At the LAK on r2SCAN geometries level, interstitial H (charge 0; as H on metal; nearest metals Zn at 1.7 Å, In at 2.1 Å, In at 2.7 Å, In at 3.1 Å and Ga at 3.3 Å) in amorphous InGaZnO₄ (remark: not checked against measurements; a learned potential made the glass; the structure isn't a minimum in HSE06; this form is never the stable one in HSE06) shows an rms width of the whole ESR spectrum from In, Ga and H hyperfine coupling of 24.4 mT, an overall ESR hyperfine broadening from In, Ga and H nuclei (standard deviation σ, single dominant nucleus excluded) of 18.4 mT and a PR_spin (fraction of cell, ≈170 atoms) of 0.042.
According to DFT (r2SCAN), an O vacancy holding one H (charge 0; as H on metal; the missing O was bonded to 1 In, 1 Ga and 1 Zn; nearest metals Ga at 1.9 Å, In at 2.0 Å, Zn at 2.3 Å, In at 2.8 Å and Ga at 3.0 Å) in amorphous In-Ga-Zn oxide (In:Ga:Zn = 3:2:1) (remark: not checked against measurements; a learned potential made the glass; it may ionize in a larger cell; this form is never the stable one in HSE06) has an rms width of the whole ESR spectrum from In, Ga and H hyperfine coupling of 483.0 mT, an overall ESR hyperfine broadening from In, Ga and H nuclei (standard deviation σ, single dominant nucleus excluded) of 93.7 mT and a PR_spin (fraction of cell, ≈170 atoms) of 0.041.